Task: estimate the DFT-r2SCAN result for SrMg8Ir4 in I4/mmm.
Answer: average DOS within approximately ±0.4 eV of the Fermi level 0.649 states/eV per atom

Task: estimate the DFT-r2SCAN result for Bi substituting for Si (site 2 of 7) in 21R-SiC in R3m (14.3% Bi).
Answer: average bond length at the dopant site (4 nearest neighbors) 2.426 angstrom and per-atom volume change ΔV/V0 17.02 %

Task: estimate the DFT-r2SCAN result for a substitutional indium impurity at the gold site (In_Au) in rhombohedral Nb3AuN in R-3m (1 out of 7).
Answer: energy of substitution 0.47 eV

Q: What does DFT-PBEsol give for neutral zinc on the platinum site (Zn_Pt) in orthorhombic IrPt2Zn in Cmmm (calculated in a cell of 32 atoms)?
A: The average DOS within approximately ±0.4 eV of the Fermi level is 0.692 states/eV per atom.

Q: What does DFT-r2SCAN give for Ta2Ti2Cu3 in P3m1?
A: The cell volume per atom is 14.7 A^3/atom.

Q: What does SG4 give for triclinic Zr5Mo in P-1?
A: The average DOS within approximately ±0.4 eV of the Fermi level is 1.346 states/eV per atom.

Task: estimate the AM05 result for a substitutional hydrogen impurity at the oxygen site (H_O) in alpha-Ga2O3 in R-3c (1 out of 24) (remark: doubtful: it includes the strain energy of another functional's geometry).
Answer: energy of substitution 5.06 eV

Q: What does DFT-r2SCAN give for Ti6Ni7Al16 in Fm-3m?
A: The lattice parameter along the a axis is 11.73 angstrom.

Q: What does r2SCAN+rVV10 give for an atomically thin sheet of monoclinic Mn2SnS6 in C2/m (number of layers: 2)?
A: The valence band maximum below the vacuum level is 6.45 eV.

Task: estimate the HSE06+D3(BJ) result for an atomically thin sheet of monoclinic ordered Hf0.5Zr0.25Ti0.25Te2 in C2/m (1-layer-thick film) (remark: doubtful: it includes the strain energy of another functional's geometry).
Answer: formation energy -0.74 eV/atom

Task: estimate the DFT-r2SCAN result for InAlBSb3 in Imm2.
Answer: average DOS within approximately ±0.4 eV of the Fermi level 0.071 states/eV per atom

Q: What does DFT-r2SCAN give for ZnHg3V4O14 in C2?
A: The electron effective mass m* is 1.92 m0.

Task: estimate the DFT-r2SCAN result for a neutral titanium vacancy (V_Ti) (site 2 of 3) in trigonal Ti2Se3 in P-31c (calculated in a cell of 40 atoms).
Answer: mean outward relaxation of the nearest neighbours around the defect 0.017 angstrom and largest displacement magnitude among host-lattice atoms 0.084 angstrom

Task: estimate the r2SCAN+rVV10 result for a neutral iron vacancy (V_Fe) (14-fold site) in hexagonal Fe6Al2B in P-62m (27 atoms per supercell, pure elements as reference) (remark: doubtful: it includes the strain energy of another functional's geometry).
Answer: energy of formation 2.13 eV

Task: estimate the DFT-r2SCAN result for a substitutional zinc impurity at the cadmium site (Zn_Cd) (3-fold site) in rhombohedral Cd2InSbO6 in R3 (1 out of 6).
Answer: calculated largest gap near EF 1.405 eV and calculated highest occupied to lowest unoccupied eigenvalue gap 1.405 eV

Task: estimate the r2SCAN+rVV10 result for tetragonal Ti3WZn2 in P4/mmm.
Answer: average DOS within approximately ±0.4 eV of the Fermi level 0.820 states/eV per atom